Simulation summary

## Na3HF2 in C2/m, #12
GGA-PBE results
remark: doubtful
hole effective mass (harmonic mean over directions): 3.106 m_e

## In3AlP4 in Pmm2, #25, neutral Al antisite on the In site (AlIn) (site 1 of 2), 32-atom cell, from the pure elements
PET-OMat-S+D3(BJ) (machine-learned potential) results
formation energy: -0.73 eV